DFT results

crystal, case, functional, remark, result
bare cobalt(0001), "bis(ethylcyclopentadienyl)ruthenium adsorbed on a full inhibitor layer of aniline (bound by aniline → C6H6N* + ½ H2; 2.0 per nm²), supercell area of 1.47 nm²", transition-state theory on rev-vdW-DF2//r2SCAN+rVV10, "not checked against measurements; the inhibitors move aside, over an unknown barrier; with estimated vibrations", Arrhenius activation energy of molecular desorption (250 °C) 0.89 eV; log10 of the rate constant of molecular desorption in s⁻¹ (150 °C) 7.6; log10 of the rate constant of molecular desorption in s⁻¹ (250 °C) 9.7; log10 of the rate constant of molecular desorption in s⁻¹ (350 °C) 11.1
bare ruthenium(0001), "(tert-butylimido)tris(dimethylamido)tantalum adsorbed on a full inhibitor layer of aniline (bound by aniline → C6H6N* + ½ H2; 1.9 per nm²), supercell area of 1.57 nm²", transition-state theory on r2SCAN+rVV10, not checked against measurements; with estimated vibrations, Arrhenius activation energy of molecular desorption (250 °C) 1.04 eV; log10 of the prefactor of molecular desorption in s⁻¹ (250 °C) 19.8; log10 of the rate constant of molecular desorption in s⁻¹ (150 °C) 7.4; log10 of the rate constant of molecular desorption in s⁻¹ (250 °C) 9.8; log10 of the rate constant of molecular desorption in s⁻¹ (350 °C) 11.4
OH-terminated amorphous Al2O3 (7.2 OH nm⁻²), "bis(ethylcyclopentadienyl)ruthenium adsorbed on a full inhibitor layer of bis(dimethylamino)dimethylsilane (bound by SiMe2(NMe2)2 + H* → SiC4H12N* + C2H7N; 1.8 per nm²), less one molecule per cell,, supercell area of 1.11 nm²", transition-state theory on rev-vdW-DF2//r2SCAN+rVV10, not checked against measurements; one patch of a glass that a learned potential made; the slab has a lower form; with estimated vibrations, Arrhenius activation energy of molecular desorption (250 °C) 0.94 eV; log10 of the rate constant of molecular desorption in s⁻¹ (150 °C) 7.0; log10 of the rate constant of molecular desorption in s⁻¹ (250 °C) 9.1; log10 of the rate constant of molecular desorption in s⁻¹ (350 °C) 10.6
pristine TiN(100), "trimethylaluminium adsorbed, supercell area of 1.16 nm²", transition-state theory on optB88-vdW//r2SCAN+rVV10, not checked against measurements, Arrhenius activation energy of molecular desorption (250 °C) 1.80 eV; log10 of the rate constant of molecular desorption in s⁻¹ (150 °C) -2.1; log10 of the rate constant of molecular desorption in s⁻¹ (250 °C) 2.0; log10 of the rate constant of molecular desorption in s⁻¹ (350 °C) 4.8; log10 of the rate constant of molecular desorption in s⁻¹ (450 °C) 6.8